| compound | space group | system | method | site spin magnetisation (Voronoi-cell integration) [electrons] |
|---|---|---|---|---|
| monoclinic HfO2 | P21/c | Mg on Hf's site next to W on Hf's site, charge -2, spin 1, about C1 symmetry, nucleus: Hf with 7 O at 2.04 to 2.25 Å, 3.42 Å from the atom with the most spin | PBEsol on HSE06 geometries | 0.012 |